Computed values

Task: estimate the rev-vdW-DF2 result for solid C6H14S2Te (SMILES CC(C)S[Te]SC(C)C) (molecular crystal, space group P-1, 2 formula units per primitive cell).
Answer: d_avg(Te–S) 2.471 Å, shortest intermolecular tellurium–sulfur contact distance 3.17 Å, shortest intermolecular sulfur–hydrogen contact distance 2.72 Å and shortest intermolecular carbon–hydrogen contact distance 2.73 Å